KReF<sub>6</sub> (No. 166) by MS-PBEl => density of states within about 0.4 eV of the Fermi level 0.477 states/eV per atom, spin polarisation near the Fermi level 100 %, largest spin moment on one atom 1.662 μB
TaNb3Al12 (P2/m), neutral Al vacancy (site 2 of 6), 32-atom cell by DFT (PBEsol) => density of states within about 0.4 eV of the Fermi level 0.366 states/eV per atom
Au5Cu3 (Cmmm), neutral Au vacancy (site 2 of 3), 32-atom cell by MS-PBEl => density of states within about 0.4 eV of the Fermi level 0.301 states/eV per atom
NbPt<sub>12</sub>Al<sub>3</sub> (No. 123) by r²SCAN+SOC => density of states within about 0.4 eV of the Fermi level 0.439 states/eV per atom
Ba<sub>8</sub>Pt<sub>2</sub>Pd<sub>3</sub> (No. 12), neutral antisite Pt on the Pd sublattice (Pt<sub>Pd</sub>) (site 2 of 2), 26-atom supercell by DFT (PBEsol) => density of states within about 0.4 eV of the Fermi level 0.523 states/eV per atom
Pd3AuTe8 (C2/m), neutral Au-on-Pd antisite (site 2 of 2), 36-atom cell by HSE06 hybrid DFT => density of states within about 0.4 eV of the Fermi level 0.422 states/eV per atom
Nb<sub>3</sub>Au (No. 123), Cu-on-Au substitution (Cu<sub>Au</sub>), 1-in-8 replacement by DFT (PBEsol) => density of states within about 0.4 eV of the Fermi level 0.897 states/eV per atom
Ti<sub>3</sub>Se (No. 82) by TM => density of states within about 0.4 eV of the Fermi level 0.845 states/eV per atom